Calculated properties

rhombohedral MgCdSn2O6 (magnesium cadmium tin oxide) (R3) by GGA-PBEsol → static dielectric constant 11.6
monoclinic Sc2CrC2 (scandium chromium carbide) (C2/m), (001) facet, film 5.5 angstroms in thickness by GGA-PBEsol → surface formation energy 1.96 J/m^2
CF2Sc2, freestanding sheet by HSE → IP 5.26 eV
monoclinic C3Hf3N2Zr2 (Cm), sulfur-on-carbon substitution (S_C) (site 1 of 3), sublattice concentration 1/9 by HSE12+SOC → D(E) averaged from about 0.4 eV below to about 0.4 eV above E_F 0.150 states/eV per atom
trigonal intermetallic MgScCu2Ga2 (P-3m1), neutral vacancy on the magnesium sublattice (V_Mg), 36 atoms per supercell, pure elements as reference by r²SCAN → formation energy E_f 1.98 eV
monoclinic Pb5SnS6 (lead tin sulfide) (P2/m), (110) facet, film 7.2 angstroms in thickness by HSE → calculated E_g (direct) 1.649 eV
Mg7In2 (P-31m), (11-20) surface, 5.5 Å film by GGA-PBEsol (remark: doubtful: the cells may differ in a second way, such as a distortion that only some of them made, so their differences needn't come from the stated change) → E_vac − E_F 3.83 eV
HfI4 (P2/c), Zr substituting for Hf, 25% Zr by PBE0 → calculated largest gap near E_F 3.654 eV, calculated gap between the highest occupied and lowest unoccupied levels 3.654 eV
Mn3Ge (P63/mmc), (10-11) surface, 6.0 Å film by GGA-PBEsol (remark: doubtful) → D(E) averaged from about 0.2 eV below to about 0.2 eV above E_F 0.974 states/eV per atom, spin polarization near the Fermi level 27.82 %, largest single-site spin moment (m_max) 2.876 μ_B
Hf4SSe7 (Pm), neutral Se vacancy (site 3 of 7), 24-atom cell by LDA (remark: doubtful) → total spin magnetic moment of the cell 0.444 μ_B, largest single-site spin moment (m_max) 0.063 μ_B
hexagonal Ti2GaN (titanium gallium nitride) (P63/mmc) by HSE → D(E) averaged from about 0.4 eV below to about 0.4 eV above E_F 0.304 states/eV per atom
tetragonal AsCaNNi (P4/nmm) by MACE-MPA-0 (machine-learned potential) → E_f -0.69 eV/atom
rhombohedral GeO3Sn (R-3) by HISS → calculated bandgap energy 3.02 eV
tetragonal YPt3As (yttrium platinum arsenide) (I4mm), silver-on-platinum substitution (Ag_Pt) (8-fold site), sublattice concentration 1/15 by GGA-PBEsol → energy of substitution 1.08 eV
tetragonal intermetallic TaWCr2 (P4/mmm), hafnium-on-tantalum substitution (Hf_Ta), 25% Hf substitution by HSE → D(E) averaged from about 0.4 eV below to about 0.4 eV above E_F 0.595 states/eV per atom
tetragonal ScPt5P (scandium platinum phosphide) (P4/mmm), neutral platinum-on-scandium antisite (Pt_Sc), 28 atoms per supercell, pure elements as reference by HSE (remark: doubtful: it includes the strain energy of another functional's geometry) → formation energy E_f 5.76 eV
orthorhombic Cu2GeS2Te(100) surface (Imm2), film 7.8 angstroms in thickness by GGA-PBEsol → surface formation energy 0.39 J/m^2
kaliochalcite (Cu2H3KO10S2) by HLE16 → largest single-site spin moment (m_max) 0.527 μ_B
rhombohedral intermetallic Sc4IrNi2 (R-3m) by SevenNet-l3i5 (machine-learned potential) → VRH shear modulus G 24.92 GPa, Young's modulus E in the Hill approximation 68.52 GPa, stiffness matrix element C11 127.2 GPa, stiffness matrix element C12 83.84 GPa, stiffness matrix element C13 75.95 GPa, stiffness matrix element C33 104.6 GPa
tetragonal Pb3Se2SnTe2 (P4mm), neutral tin-on-lead antisite (Sn_Pb) (site 2 of 3), 32-atom simulation cell by HSE → calculated largest gap near E_F 0.308 eV, calculated gap between the highest occupied and lowest unoccupied levels 0.308 eV
orthorhombic intermetallic Ta2CuCo3Al3 (Amm2) by GGA-PBEsol → E_f -0.30 eV/atom
monoclinic S3SbY (P21/m), phosphorus-on-antimony substitution (P_Sb), sublattice concentration 1/6 by HSE → calculated largest gap near E_F 1.389 eV, calculated gap between the highest occupied and lowest unoccupied levels 1.389 eV
CaMgP (I4/mmm), neutral Ca vacancy, 30-atom cell, from the pure elements by GGA-PBEsol → formation energy E_f 2.68 eV
tetragonal AgO8Te2Y (I-4), niobium-on-tellurium substitution (Nb_Te) (site 1 of 2), sublattice concentration 1/8 by r²SCAN → total spin magnetic moment of the cell 1 μ_B, largest single-site spin moment (m_max) 0.178 μ_B